RPBE ΔSCF on r2SCAN+rVV10 geometries run on bare Ir(111) slab, C atom (in C4H10AlO; bonded to H, O and 2 C) of the adsorbed product of the step AlMe2(OiPr) → AlMe(OiPr)* + Me*, surface coverage 0.98 nm⁻² (remark: its lab check passed, but had no case like this; the product may have lower forms) finished: C 1s core-level binding energy (CLBE, Fermi-level reference, aligned to one measured peak) = 285.66 eV
HSE06 ΔSCF on r2SCAN+rVV10 geometries run on clean amorphous Al2O3 surface, C atom (in CH3; bonded to 3 H, and to Al of the surface) of reacted GaMe3 (split into C2H6Ga (on O) and CH3 (on Al)), surface coverage 0.90 nm⁻² (remark: its lab check passed, but had no case like this; one small patch, and a learned potential made the glass; other products may be lower) finished: C 1s BE (vs. E_vac of the adsorbate-free surface, one-point calibration to experiment) = 288.84 eV